Simulation summary

formula; symmetry; case; theory; work function [eV]
NaBa2O; Cmme; (021) face; r2SCAN; 2.39
Zr4In5; I4/mmm; (110) surface; r2SCAN; 4.13
Mg5Rh2; P63/mmc; (10-10) face; PBEsol; 3.68
ScCu2P2; P-3m1; (10-13) face; r2SCAN; 5.02
Fe3Ni2; R-3m; (01-18) face; r2SCAN; 4.31
Hf2CuSi4; Cmcm; (010) face; r2SCAN+rVV10; 4.28
Nb3Mo; Fm-3m; (331) face; r2SCAN; 4.13
LiMg3Hg; Cmcm; (001) surface; r2SCAN; 3.90